First-principles data

A surface O atom (bonded to 2 H and In; donating an H bond to Cl, donating an H bond to O; 0.6 Å above the adsorbate-free surface's top heavy atom) beside reacted HCl (split into Cl (on In) and H (on O)) on hydroxylated bixbyite In2O3(111), with 3.4 bridging OH per nm² (coverage 0.56 per nm²) was studied in r²SCAN+rVV10 (remark: other products may be lower), where its shortest bond length O-H equals 0.97 Å, its longest bond length O-H equals 0.98 Å, its bond length O-In equals 2.30 Å, its hydrogen-bond length from H to its acceptor (donated to O) equals 2.10 Å and its hydrogen-bond length from H to its acceptor (donated to Cl) equals 2.14 Å.